Simulation summary

With ωB97X-D3(BJ), we obtain for the reactant complex of the gas-phase oxidative addition Rh(C2H4)(acac) + HBr → RhH(C2H4)(acac)Br (singlet; acac: acetylacetonate) an entropy with respect to the infinitely separated reactants (298 K, 1 bar) of -142.1 J/(mol K) and a sum of Hirshfeld charges on the atoms of the first reactant of -0.19 e. With ωB97X-D3(BJ), we obtain for the reactant complex of the gas-phase abstraction Rh(cod)Cp + F → Rh(cyclo[CH2CH2CHCHCH2CHCHCH])Cp + HF (doublet; cod: 1,5-cyclooctadiene) an entropy with respect to the infinitely separated reactants (298 K, 1 bar) of -122.8 J/(mol K), a r(Rh–F) for the extra bond linking the two reactants of 2.21 angstrom, a Mayer bond order of the additional Rh–F bond between the two reactants of 0.56, a sum of Hirshfeld charges on the atoms of the first reactant of 0.44 e and a summed atomic spin populations Σρ_spin of the reactant 1 fragment of 0.83. Calculations on the product complex of the gas-phase reaction Mo(N(CH3)2)4 + C6H5OH → Mo(OC6H5)(N(CH3)2)3 + HN(CH3)2 (singlet; second reactant: a molecular model of a phenolic hydroxyl; surface modeled: an oxidised carbon mask, or a resist) with ωB97X-D3(BJ) yield an entropy with respect to the infinitely separated reactants (298 K, 1 bar) of -189.1 J/(mol K) and a sum of Hirshfeld charges on the atoms of the first reactant of 0.21 e. Calculations on the product complex for the gas-phase protonolysis reaction Pt(NH2)3F3 + NH3 → Pt(NH2)4F2 + HF (calculated as a singlet) with ωB97X-D3(BJ) (remark: spin-contaminated) yield an entropy with respect to the infinitely separated reactants (298 K, 1 bar) of -134.1 J/(mol K), a r(F–H) for the extra bond linking the two reactants of 1.41 angstrom, a Mayer bond order of the additional F–H bond between the two reactants of 0.21, a sum of Hirshfeld charges on the atoms of the first reactant of -0.31 e and a magnitude of the summed atomic spin populations of the first reactant of 0.75. With ωB97X-D3(BJ), we obtain for an intermediate of the gas-phase protolysis Pt(CH3)2(cod) + PH3 → Pt(CH3)(PH2)(cod) + CH4 (singlet, whose only reacting bonds are the old Pt-C and the new Pt-P; cod: 1,5-cyclooctadiene) an entropy with respect to the infinitely separated reactants (298 K, 1 bar) of -168.2 J/(mol K), a r(Pt–H) for the extra bond linking the two reactants of 1.55 angstrom, a Mayer bond order of the additional Pt–H bond between the two reactants of 0.84, a r(C–P) for the extra bond linking the two reactants of 4.48 angstrom, a Mayer bond order of the additional C–P bond between the two reactants of 0.13 and a sum of Hirshfeld charges on the atoms of the first reactant of 0.24 e. With ωB97X-D3(BJ), we obtain for the reactant complex of the gas-phase ligand exchange Ru(CH2CHCH2)2(cod) + AlCl3 → Ru(CH2CHCH2)(cod)Cl + Al(CH2CHCH2)Cl2 (singlet; cod: 1,5-cyclooctadiene) an entropy with respect to the infinitely separated reactants (298 K, 1 bar) of -164.4 J/(mol K) and a sum of Hirshfeld charges on the atoms of the first reactant of 0.33 e.